Computed values

Compound, System, Functional, Remark, ¹⁷O quadrupolar coupling constant C_Q [MHz]
amorphous InGaZnO4 of low density (5.24 g/cm³), "O atom (bonded to 2 Ga and 1 Zn; 2.44 Å from the defect) at an O vacancy holding one H (charge -1; as H on metal; the missing O was bonded to 2 In and 2 Zn; nearest metals In at 1.7 Å, Zn at 1.8 Å, In at 2.1 Å, Zn at 2.3 Å and Ga at 3.4 Å)", LAK on r²SCAN geometries, "such values missed their lab check; a learned potential made the glass; it may ionize in a larger cell; metals trap two of the electrons, and in HSE06 such forms are almost never as stable as charge +1", 5.73